First-principles data

crystal & space group & case & functional & result & measured \\
\hline
CoIrNiAl intermetallic & No. 47 & - & PET-OMat-S (machine-learned potential) & lowest zone-center optical phonon frequency (negative if imaginary) 131.0 1/cm & - \\
Ti3NbSi8 & Cm & - & PET-MAD-S 1.6 (machine-learned potential) & lowest zone-center optical phonon frequency (negative if imaginary) 140.6 1/cm & - \\
Zn2SSe & No. 115 & - & Stillinger-Weber (force field) & lowest zone-center optical phonon frequency (negative if imaginary) 138.7 1/cm & - \\
indium gallium aluminum oxide (In2GaAlO6) & No. 8 & - & MACE-MPA-0 (machine-learned potential) & lowest zone-center optical phonon frequency (negative if imaginary) 32.71 1/cm & - \\
tungsten molybdenum oxide (WMoO6) & No. 11 & - & MACE-MPA-0 (machine-learned potential) & lowest zone-center optical phonon frequency (negative if imaginary) -127.3 1/cm & - \\
In2NP & No. 26 & +2% axial strain in the [100] direction & DFT (PBEsol) & lowest zone-center optical phonon frequency (negative if imaginary) 58.13 1/cm & - \\
hafnium zirconium nitride (HfZrN2) & No. 123 & - & DFT (PBEsol) & lowest zone-center optical phonon frequency (negative if imaginary) 176.4 1/cm & - \\
TiSe2 & - & sheet & PET-MAD-S 1.6 (machine-learned potential) & lowest zone-center optical phonon frequency (negative if imaginary) 49.00 1/cm & - \\
calcium bismuth niobium oxide (Ca2BiNbO6) & No. 123 & - & MACE-MPA-0 (machine-learned potential) & lowest zone-center optical phonon frequency (negative if imaginary) -232.0 1/cm & - \\
zircon (ZrSiO4) & - & -4.5% uniaxial deformation along [110], cell otherwise fixed & r2SCAN meta-GGA & lowest zone-center optical phonon frequency (negative if imaginary) 87.17 1/cm; average high-frequency dielectric constant 3.868; directionally averaged long-wavelength refractive index 1.967 & unstrained ZrSiO4 (zircon, I41/amd): electronic permittivity = 3.84 (at optical frequencies, approximate), refractive index = 1.925 (at 589 nm) \\
TaN & P63/mmc & - & r2SCAN meta-GGA & lowest zone-center optical phonon frequency (negative if imaginary) 120.2 1/cm & - \\
cubic calcium difluoride & - & +2% (001) biaxial strain & DFT (PBE) & lowest zone-center optical phonon frequency (negative if imaginary) 213.5 1/cm; average high-frequency dielectric constant 2.237; directionally averaged long-wavelength refractive index 1.496; extraordinary minus ordinary refractive index -0.010 & CaF2 (Fm-3m): size of the birefringence = 0.0025 (evaporated film, from columnar microstructure, optic axis normal to film); unstrained CaF2 (Fm-3m): refractive index = 1.431 (at 800 nm); unstrained CaF2 (fluorite, Fm-3m): electronic permittivity = 2.06 (at optical frequencies) \\